{"compound": "Ti2Ag", "space_group": "I4/mmm", "system": "substitutional W on the Ag site, 1 out of 9", "method": "r2SCAN", "energy of substitution [eV]": 0.94}
{"compound": "KIO3", "space_group": "Pmn21", "method": "evGW0@r2SCAN", "calculated Eg [eV]": 4.36, "experiment": "KIO3 (P1): optical gap 4.02 eV (single crystal, 298 K, optical absorption edge)"}
{"compound": "K2ZnTe2", "space_group": "C2/c", "system": "neutral K interstitial, 30-atom cell, from the pure elements", "method": "r2SCAN", "defect formation energy [eV]": 1.10}
{"compound": "V5Mo4Rh", "space_group": "P4/mmm", "system": "(101)-oriented surface, film 11.9 angstroms in thickness", "method": "r2SCAN+rVV10", "electronic density of states near the Fermi level (within about 0.2 eV) [states/eV per atom]": 0.927}
{"compound": "Bi2Al4O9", "space_group": "Pbam", "system": "substitutional Ge on the O site (site 3 of 4), 1 out of 18", "method": "HSE06", "calculated largest eigenvalue gap in the neighborhood of the Fermi level [eV]": 1.590, "calculated energy gap between occupied and unoccupied states [eV]": 0.355}
{"compound": "Nb2Te", "space_group": "P4/nmm", "method": "LDA (VWN)", "electronic density of states near the Fermi level (within about 0.2 eV) [states/eV per atom]": 0.766}
{"compound": "FeNi2", "space_group": "P-62m", "system": "neutral H in an interstitial position, 27 atoms/cell", "method": "HSE06", "remark": "doubtful: the cells may be in different spin or electronic states, so their differences needn't come from the stated change", "electronic density of states near the Fermi level (within about 0.4 eV) [states/eV per atom]": 0.276, "spin polarization near the Fermi level [%]": -18.30, "total magnetic moment per cell [μB]": 41.9, "maximum spin magnetic moment on a single atom [μB]": 3.309}
{"compound": "KIBr2", "space_group": "R-3m", "method": "SCAN", "CBM effective mass [m_0]": 0.73}
{"compound": "RhPdZnGa", "space_group": "F-43m", "system": "(110)-oriented surface, film 4.2 angstroms in thickness", "method": "r2SCAN", "electronic density of states near the Fermi level (within about 0.2 eV) [states/eV per atom]": 0.390}
{"compound": "Mn2Fe5Co", "space_group": "P-6m2", "system": "(11-20)-oriented surface, film 4.9 angstroms in thickness", "method": "r2SCAN", "net spin moment [μ_B/atom]": 3.11}
{"compound": "TaW2Mo", "space_group": "Fm-3m", "system": "(110)-oriented surface, film 6.7 angstroms in thickness", "method": "AM05", "remark": "doubtful: it includes the strain energy of another functional's geometry", "surface energy γ [J m⁻²]": 3.60}
{"compound": "InBiS2", "system": "(100) surface slab, slab thickness of about 12 Å, indexed in the ordered cell, S atoms nearest the surface replaced with Se", "method": "PBEsol", "electronic density of states near the Fermi level (within about 0.2 eV) [states/eV per atom]": 0.125}
{"compound": "HfZr2V2N5", "space_group": "R-3m", "system": "neutral Hf vacancy, 40 atoms per supercell, pure elements as reference", "method": "PET-OMat-S (machine-learned potential)", "defect formation energy [eV]": 3.17}
{"compound": "RuOs3P2O10", "space_group": "C2/m", "method": "HSE06", "remark": "doubtful: it includes the strain energy of another functional's geometry", "ΔEf [eV/atom]": -1.18}
{"compound": "BaBi2F12", "space_group": "P-1", "method": "r2SCAN+D3(BJ)", "calculated minimum direct band gap [eV]": 3.486}
{"compound": "Sr3Cu2Zn2Sb4", "space_group": "P-3m1", "system": "substitutional Ga on the Zn site, 1 out of 6", "method": "r2SCAN+D3(BJ)-ATM", "energy of substitution [eV]": 0.68}
{"compound": "ordered Mg4Ta0.5Nb1.5O9", "space_group": "P3", "method": "HSE06", "ρ [g/cm³]": 4.868, "mean nearest-neighbour distance [angstrom]": 1.956, "lattice constant a [angstrom]": 5.149, "c-axis lattice parameter [angstrom]": 13.99, "average distance d_avg from Ta to the 6 nearest atoms [angstrom]": 2.002, "average distance d_avg from Nb to the 6 nearest atoms [angstrom]": 2.001}
{"compound": "FeCoSn4", "space_group": "I422", "method": "r2SCAN", "electronic density of states near the Fermi level (within about 0.4 eV) [states/eV per atom]": 0.518, "spin polarization near the Fermi level [%]": -23.89, "maximum spin magnetic moment on a single atom [μB]": 2.484}
{"compound": "MgZn2N2", "space_group": "P-3m1", "method": "PBEsol", "calculated minimum direct band gap [eV]": 0.304}
{"compound": "Ti2Mo3", "space_group": "R-3m", "system": "(11-20)-oriented surface, film 6.6 angstroms in thickness", "method": "r2SCAN", "mean nearest-neighbour distance [angstrom]": 2.611, "height difference between the highest and lowest nuclei in the film [angstrom]": 4.346, "shortest interatomic distance [angstrom]": 2.569}
{"compound": "ordered HgS0.5Te0.5", "space_group": "I-42d", "system": "(110)-oriented surface, film 6.6 angstroms in thickness", "method": "r2SCAN", "mean nearest-neighbour distance [angstrom]": 2.580, "height difference between the highest and lowest nuclei in the film [angstrom]": 5.162, "shortest interatomic distance [angstrom]": 2.482}
{"compound": "Mg3Cd2HgS6", "space_group": "P3m1", "system": "substitutional Ga on the Hg site, 1 out of 4", "method": "r2SCAN+D4", "energy of substitution [eV]": -0.32}
{"compound": "EuFe4P12", "space_group": "Im-3", "system": "neutral P-on-Fe antisite, 34-atom cell", "method": "PBEsol", "average displacement of first-nearest-neighbor atoms away from the defect site [angstrom]": 0.156, "greatest distance moved by any host atom [angstrom]": 0.163}
{"compound": "WFeIr2", "space_group": "I4/mmm", "system": "(100)-oriented surface, film 3.8 angstroms in thickness", "method": "LDA+SOC", "net spin moment [μ_B/atom]": 0.56}